DFT results

## CaMnPa2O8 (#65)
DFT-HSE06 results
calculated bandgap: 2.91 eV

## Y6CrTe2 (#189)
r²SCAN+rVV10 results
calculated bandgap: 0.00 eV

## Na4Er3BiS8 (#166)
DFT-HSE06 results
remark: 4f levels left out
calculated bandgap: 3.20 eV

## LaY3O6 (Ia-3)
GW (G0W0@r²SCAN) results
calculated bandgap: 5.92 eV